formula & symmetry & method & polycrystalline transverse sound velocity [km s⁻¹] & Θ$_{D}$ (elastic) [K] \\
\hline
Al$_{2}$InP$_{2}$As & P3m1 & DFT-LDA & 3.262 & 384.1 \\
SnSi$_{5}$Ge$_{6}$ & Pmm2 & GFN1-xTB (tight binding) & 2.986 & 345.0 \\